{"formula": "amorphous InGaZnO4 (cooled at 270 K/ps)", "case": "O atom (bonded to 3 In and 1 Zn; 3.16 Å from the defect) at interstitial H (charge +1; as a hydroxyl; nearest metals Zn at 2.4 Å, In at 2.6 Å, Ga at 2.6 Å, In at 2.8 Å and In at 2.9 Å)", "xc": "LAK on r²SCAN geometries", "remark": "such values missed their lab check; a learned potential made the glass", "quadrupole coupling C_Q of ¹⁷O [MHz]": -2.18}